| formula | space group | functional | ΔE_f [eV atom⁻¹] | lab value |
|---|---|---|---|---|
| SrLaAuS3 | P21/m | r²SCAN+rVV10 | -1.8 | - |
| Ca3Zn3In | C2/m | DFT-r2SCAN | -0.3 | - |
| Nb2Mn3Pd | Ama2 | DFT-r2SCAN | -0.1 | - |
| PdSiP | C2/m | DFT-r2SCAN | -0.4 | - |
| Sc3MoAl8 | R3m | DFT-r2SCAN | -0.4 | - |
| LaCeH2S2 | P-6m2 | DFT-r2SCAN | -1.8 | - |
| Sr2Ir2GaSn3 | Cm | DFT-r2SCAN | -0.6 | - |
| TiNb3 | Fm-3m | DFT-r2SCAN | 0.0 | - |
| Ba8AgAu4 | C2/m | DFT-r2SCAN | -0.5 | - |
| Zr3Rh4P4 | Immm | DFT-r2SCAN | -1.2 | - |
| NH4Cu(HSeO3)2Cl | Pnma | DFT-r2SCAN | -0.8 | - |
| PdRhO4 | Fdd2 | DFT-r2SCAN | -0.7 | - |
| La4GeBi | P21/m | DFT-r2SCAN | -0.8 | - |
| Co5O8 | C2 | r²SCAN+U | -1.1 | - |
| ErMn2 | Cmcm | DFT-r2SCAN | -0.1 | - |
| Na2S | P63/mmc | DFT-r2SCAN | -1.2 | Na2S (cubic, Fm-3m): formation enthalpy = -1.29 eV/atom (298 K) |
| LiYPtSn | F-43m | DFT-r2SCAN | -1.0 | - |
| C12H18ClIrO | P-1 | r²SCAN+rVV10 | -0.2 | - |
| ZrTa2Se6 | C2/m | r²SCAN+rVV10 | -1.1 | - |
| Li3BaP2 | C2/m | DFT-r2SCAN | -1.0 | - |
| LiMn2O2(SO4)2 | P1 | r²SCAN+U | -1.7 | - |
| Ba6PdSe5 | C2/m | r²SCAN+rVV10 | -2.0 | - |
| Rh4SnSb | Cmcm | DFT-r2SCAN | -0.3 | - |
| NaSrCd2F8 | Pmmm | DFT-r2SCAN | -2.7 | - |
| TaV | P63/mmc | DFT-r2SCAN | -0.1 | - |
| MnGeO | Pmn21 | DFT-r2SCAN | -1.0 | - |
| FrAm2Cl8 | C2/m | r²SCAN+rVV10 | -2.2 | - |
| Sc3Ir2Ga4 | C2/m | DFT-r2SCAN | -0.9 | - |
| LaRuPN | P4/nmm | DFT-r2SCAN | -1.4 | - |
| HfPdAu6 | C2/m | DFT-r2SCAN | -0.3 | - |
| YInSeS | P-6m2 | r²SCAN+rVV10 | -1.6 | - |
| Ni7InGe2 | I4/mmm | DFT-r2SCAN | -0.1 | - |